Computed values

the reactant complex of the gas-phase reaction CH3CH2OH + Si(NH2)4 → NH3 + Si(NH2)3(OCH2CH3), singlet; second reactant: a molecular model of an amino group; surface modeled: silicon nitride by r2SCAN-D4//ωB97X-D3(BJ) (remark: not checked against measurements) -> relative enthalpy at 298 K (vs. separated reactants) -30.8 kJ mol⁻¹
a-InZnO (In:Zn = 1:1), In atom (bonded to 5 O at 2.04 to 2.34 Å), melt-quench model no. 3, without defects by LAK on r2SCAN geometries (remark: such values missed their lab check, which had only other elements; a learned potential made the glass) -> ¹¹⁵In C_Q -286 MHz
InGaZnO4 (P2/m), N on O's site next to interstitial H, Ga and Zn ordered in rows, charge 0, on the O site with 2 Ga at 1.90 Å and 2 Zn at 1.99 to 2.34 Å, atom: Zn with 4 O at 1.95 to 2.29 Å and 1 N at 2.01 Å, 2.0 Å from the defect by r2SCAN ΔSCF (remark: such values missed their lab check, which had only other elements) -> Zn 2p core-level shift relative to the perfect crystal -0.09 eV, initial-state Zn 2p binding-energy shift with respect to the pristine crystal 0.05 eV, final-state relaxation contribution to the Zn 2p BE shift from the perfect-lattice value -0.14 eV
single Mo atom on pristine α-Al$_2$O$_3$(0001), no reaction with the surface by DFT (PBEsol) (remark: the same calculation in r2SCAN+rVV10 missed its lab check) -> atomic binding energy to the surface, referenced to the atom in vacuum (positive if bound) 1.59 eV
single W atom on freestanding 1H-phase MoSe$_2$ monolayer with both Se atoms removed from each of two neighbouring columns, in its adsorbed configuration by r2SCAN+rVV10 -> QTAIM charge of W 0.58 e, W magnetic moment (Hirshfeld) 0.13 μ_B, spin moment of the whole cell (N↑ − N↓) 0 μ_B, shortest W-Mo distance 2.43 Å, shortest W-Se distance 2.49 Å
lutetium nickel germanide (LuNiGe$_3$) (Cmmm), r2SCAN-optimized geometry with lattice parameters c < a < b by HSE06 + Boltzmann transport with a constant mean free path (remark: not checked against measurements) -> transverse ordinary magnetoresistance Δρ/ρ$_0$ (three-axis mean, B × mean free path = 100 T·nm) 2.4 %, transverse ordinary magnetoresistance Δρ/ρ$_0$ (three-axis mean, B × mean free path = 1000 T·nm) 62 %, orbital Δρ/ρ (B ∥ I, three-axis average, Bℓ = 100 T nm) 0.87 %, orbital Δρ/ρ (B ∥ I, three-axis average, Bℓ = 1000 T nm) 16 %
Cu at the Σ3 (111)[1$\bar{1}$0] STGB in bcc Mo, solute coverage 1.45 atoms/nm² by DFT (PBEsol) (remark: the same calculation in r2SCAN missed its lab check) -> ΔE$_{seg}$ of the lowest-energy segregation site vs. the most stable bulk Mo site (negative = favourable) -0.98 eV
aqueous-phase reaction of Ge(OH)$_3$-OH with F⁻ that breaks the Ge–O bond, 1 M etchant, 3 more waters treated explicitly, associative channel by r2SCAN-D4/SMD//B3LYP-D4 (remark: this method missed its lab check) -> Δ‡G at 25 °C (greatest increase from the reactants or any preceding local minimum) 52.1 kJ mol⁻¹, base-10 logarithm of the per-bond Eyring rate in s⁻¹ at 25 °C and an etchant concentration of 1 mol L⁻¹ 3.7